DFT results

xenotime-type ScAsO4 was studied in r2SCAN, where its density equals 4.41 g/cm³, its energy above competing phases equals -117 meV/atom and its cohesive energy equals 5.51 eV/atom.
Ti2AlC MAX phase was studied in r2SCAN, where its volume equals 13.9 Å³/atom.